First-principles data

With HSE06, we obtain for Ga-site Nb in wurtzite gallium nitride (space group P63mc, hexagonal) (in its lowest form at each charge) (remark: not checked against measurements) a transition level above the valence band top at a hydrostatic volume change of -1.5% (+1/0) of 3.056 eV, a transition level above the valence band top at a hydrostatic volume change of +1.5% (+1/0) of 3.020 eV, a transition level above the valence band top at -2% biaxial strain in the (001) plane (+1/0) of 3.037 eV, a transition level above the valence band top at +2% biaxial strain in the (001) plane (+1/0) of 2.904 eV, a transition level above the valence band top at -1% strain under uniaxial stress along [100] in the most favourable orientation (+1/0) of 3.018 eV and a transition level above the valence band top at +1% strain under uniaxial stress along [100] in the most favourable orientation (+1/0) of 3.018 eV.
Calculations on a pair made of Si-site B and Si-site P in sinoite (disilicon dinitride oxide) (in its lowest form at each charge) with HSE06 (remark: the supercell may bias an open shell's anisotropy; its two charges lie on unlike sites or axes; not checked against measurements) yield a transition level above the valence band top at a hydrostatic volume change of -1.5% (+1/0) of 0.353 eV, a transition level above the valence band top at a hydrostatic volume change of +1.5% (+1/0) of 0.104 eV, a transition level above the valence band top at -1% strain under uniaxial stress along [100] (+1/0) of 0.412 eV and a transition level above the valence band top at +1% strain under uniaxial stress along [100] (+1/0) of 0.029 eV.
With HSE06, we obtain for a pair made of Hf-site Sc and an O vacancy in polar orthorhombic hafnium oxide (space group Pca21, orthorhombic) (in its lowest form at each charge) (remark: the supercell may bias an open shell's anisotropy; not checked against measurements) a transition level above the valence band top at a hydrostatic volume change of -1.5% (+1/0) of 4.068 eV, a transition level above the valence band top at a hydrostatic volume change of +1.5% (+1/0) of 4.111 eV, a transition level above the valence band top at -2% biaxial strain in the (001) plane (+1/0) of 4.066 eV, a transition level above the valence band top at +2% biaxial strain in the (001) plane (+1/0) of 4.104 eV, a transition level above the valence band top at -1% strain under uniaxial stress along [100] (+1/0) of 4.074 eV and a transition level above the valence band top at +1% strain under uniaxial stress along [100] (+1/0) of 4.104 eV.